Within r2SCAN+rVV10, the etch step (*Si)SiF3 + HF(g) → *SiH + SiF4(g) (HF breaking the last Si-Si back bond; once the site has reacted with 2 HF) on H-terminated Si(100)-(2×1), one H per dimer atom (periodic surface cell, 1.18 nm² in area) is found to have a Si-F separation at the saddle point (bond formed in the reaction) of 1.92 Å, a Si-H separation at the saddle point (bond formed in the reaction) of 1.83 Å, a F-H separation at the saddle point (bond broken in the reaction) of 1.18 Å, a Si-Si distance at the transition state, a bond that the reaction breaks of 2.62 Å and an ω$_{imag}$ at the TS, lower bound on its absolute value of 986 cm-1.